{"compound": "Ta2FeB2", "space_group": "P4/mbm, no. 127", "system": "neutral missing B atom (VB), 30-atom supercell", "method": "r²SCAN", "D(E) averaged from about 0.4 eV below to about 0.4 eV above EF [states/eV per atom]": 0.403, "spin polarization P close to the Fermi level [%]": 21.59, "total spin moment ms of the cell [μB]": 9.72, "maximum atom-resolved spin moment [μB]": 1.971}
{"compound": "Ni5SiSeS", "space_group": "Cmcm, no. 63", "method": "PBEsol+DMFT", "largest long-lived d-shell local moment in the paramagnetic state [μB]": 0.084, "max. instantaneous d moment [μB]": 1.025, "QP mass enhancement": 1.323}
{"compound": "Li2NbO3", "space_group": "C2/m", "system": "(010) surface, 4.4 Å film", "method": "HSE12+SOC", "calculated smallest direct gap [eV]": 4.208}
{"compound": "PuSb", "space_group": "Fm-3m", "system": "(001) surface, 9.2 Å film", "method": "mTASK", "calculated Eg [eV]": 0.00}